trigonal tellurium [P3<sub>1</sub>21], interstitial ruthenium atom; HSE06; shortest Ru–Te separation, defect charge +2 2.54 Å; shortest Ru–Te separation, defect charge +1 2.54 Å; shortest Ru–Te separation, defect charge 0 2.56 Å; shortest Ru–Te separation, defect charge -1 2.49 Å